formula, system, theory, remark, result
bare W(110), "reaction CF3COOH → C2OF3* + O* + H* (in which further bonds part too), 1.13 nm² cell", r2SCAN+rVV10, -, O-H distance at the transition state (a bond that the reaction breaks) 1.25 Å; lower bound on the transition state's imaginary frequency 1428 cm-1; zero-point correction to the transition-state energy (relative to the separated reactants) -0.21 eV
gaseous SnF(NH2)2, name: diamidofluorotin, binary-encounter-Bethe (BEB) theory on Hartree-Fock orbitals with an ωB97M-V threshold, not checked against measurements, total electron-impact ionization cross section at 70 eV 9.22 Å²; total electron-impact ionization cross section at 100 eV 9.15 Å²; total electron-impact ionization cross section at 200 eV 7.49 Å²; total electron-impact ionization cross section at 500 eV 4.52 Å²; total electron-impact ionization cross section at 1000 eV 2.77 Å²